compound & case & theory & remark & result \\
\hline
zinc substituting for hafnium near the interface of amorphous HfO2 on amorphous In3GaZn2O8 & 0.9 Å into the amorphous HfO2 from interface 2, at a site bonded to 8 O & DFT-HSE06 & one site in one model; includes a wider rearrangement of the stack; involves a charge at which the stack's own anions bond to each other; this method missed its lab check & effective electron correlation energy, U_eff, of the defect in charge state 0 1.19 eV; effective electron correlation energy, U_eff, of the defect in charge state -1 -0.67 eV \\
wurtzite GaN with Zn on 6.25% of the cation sites and W on 2.08% of the cation sites & stress-free, one quasi-random Ga44Zn3WN48 cell, uniform polarization reversal through the layered hexagonal structure & HSE06 on r2SCAN+rVV10 geometries & - & calculated bandgap energy (at the transition state) 2.5 eV \\